Calculated properties

RPBE on rescaled r2SCAN geometries gives a free-standing 0.72 nm thick (100) film of NiSi2 [Fm-3m] (5 atomic layers, both faces Si-terminated) (remark: this method missed its lab check on elements' work functions) a work function of 4.84 eV. r2SCAN meta-GGA gives a free-standing (110) nanofilm (thickness 0.76 nm) of Cu [Fm-3m] (6 atomic layers thick, top surface covered by an ordered chlorine overlayer at 5.5 atoms nm⁻²) (remark: this method missed its lab check on elements' work functions) a mean work function φ (upper and lower surfaces) of 5.04 eV. r2SCAN+rVV10 gives a pseudomorphic Ti film on W(100) (3 ML film) (remark: the slab's magnetism may be an artefact) a work function of 3.37 eV, a minimum interatomic distance between the first monolayer and substrate W of 2.74 angstrom, a magnitude of the Hirshfeld spin population N↑ − N↓ per atom in the top layer of 0.11 μ_B and a surface-layer d-band centre with respect to the Fermi level of 1.13 eV. RPBE on rescaled r2SCAN geometries predicts that a free-standing 1.78 nm thick (101) film of WSi2 [I4/mmm] (18 atomic layers, both faces Si-terminated and cut 0.99 Å above the next W layer) (remark: this method missed its lab check on elements' work functions) has a work function of 4.95 eV.